[rev-vdW-DF2] adsorbate-free monoclinic HfO2(-111) surface, ordered monolayer of the alcohol C18H38O (R-OH → RO* + H*, R = octadecyl, H* on a surface anion), 2.29 molecules per square nanometre, with 1 in the computational cell (remark: not checked against measurements): energy change per molecule on reaction of the gas with the uncoated surface (negative if energy is released) = -3.01 eV, area-normalised energy of reaction between the uncoated substrate and the vapour (negative when exothermic) = -6.9 eV/nm²
[rev-vdW-DF2] bare α-Al2O3(0001), ordered monolayer of the carboxylic acid C12H24O2 (R-COOH → RCOO* + H*, R = undecyl, H* on a surface anion), 5.11 molecules per nm², 1 per cell (remark: not checked against measurements): energy change per molecule on reaction of the gas with the uncoated surface (negative if energy is released) = -2.97 eV, area-normalised energy of reaction between the uncoated substrate and the vapour (negative when exothermic) = -15.2 eV/nm²